DFT results

| crystal | space group | case | theory | wavenumber of the lowest-lying optical phonon at the Brillouin zone centre (negative if imaginary) [cm⁻¹] |
|---|---|---|---|---|
| NbTaW2Mo4 | P4/mmm, No. 123 | - | PET-MAD-S 1.6 (machine-learned potential) | 107.6 |
| LiSrAs | P4/nmm, No. 129 | - | HSE06 | 91.48 |
| Cd3HgTl4Cl4 | I-42m, No. 121 | (001) in-plane biaxial strain of +2.4% | PBEsol | 12.62 |
| Rh2NiZn4 | I4/mmm, No. 139 | - | HSE06 | 72.12 |
| CNH6F | R3m, No. 160 | +1.5% (0001) biaxial strain, out-of-plane dimension fixed | PBEsol+D3(BJ) | 144.2 |
| KGaSiSeS3 | P1, No. 1 | - | SevenNet-l3i5 (machine-learned potential) | 47.78 |
| Sc2HfN2 | R-3m, No. 166 | - | BEEF-vdW | 154.1 |
| Tl3OI | Pm-3m, No. 221 | - | SevenNet-0 (machine-learned potential) | -126.0 |